DFT results

Ge3MnNi12 (P4/mmm) by r²SCAN → resistivity × MFP, worst axis 28.0 ×10⁻¹⁶ Ω m², charge-current spin polarization P_j 44 %
Al3Ru4W (I4/mmm) by r²SCAN → resistivity × MFP, worst axis 22.0 ×10⁻¹⁶ Ω m²
Ca2CuIn6Sn2 (P4/mmm) by r²SCAN → resistivity × MFP, worst axis 13.3 ×10⁻¹⁶ Ω m²
MgPt5ScSi2 (P4/mmm) by r²SCAN → resistivity × MFP, worst axis 23.3 ×10⁻¹⁶ Ω m²
CsF5Hg (Imma) by r²SCAN → resistivity × MFP, worst axis 138 ×10⁻¹⁶ Ω m², charge-current spin polarization P_j -44 %
TaRu2Te6 (C2/m) by r2SCAN+rVV10 → resistivity × MFP, worst axis 86.0 ×10⁻¹⁶ Ω m², charge-current spin polarization P_j 13 %
AlMgSr (Pnma) by r²SCAN → resistivity × MFP, worst axis 31.8 ×10⁻¹⁶ Ω m²
Cu12Hf (I4/mmm) by r²SCAN → resistivity × MFP, worst axis 17.3 ×10⁻¹⁶ Ω m²
Co2In3Sc3 (P-62m) by r²SCAN → resistivity × MFP, worst axis 40.4 ×10⁻¹⁶ Ω m²
AgPd9Ta2 (P4/mmm) by r²SCAN → resistivity × MFP, worst axis 60.5 ×10⁻¹⁶ Ω m²
Co8Fe4GaSi3 (R-3m) by r²SCAN → resistivity × MFP, worst axis 18.5 ×10⁻¹⁶ Ω m², charge-current spin polarization P_j 100 %
Ag4InZn8 (Pmm2) by r²SCAN → resistivity × MFP, worst axis 18.8 ×10⁻¹⁶ Ω m²